Computed values

r2SCAN meta-GGA run on Nb3Al5 (Pmmm, #47) finished: ρ = 5.301 g/cm^3, average distance from each atom to its closest neighbor = 2.756 Å, lattice parameter a = 3.864 Å, b-axis lattice constant = 4.032 Å, length of lattice vector c = 8.317 Å, mean distance between the niobium site and the 12 closest atoms = 2.856 Å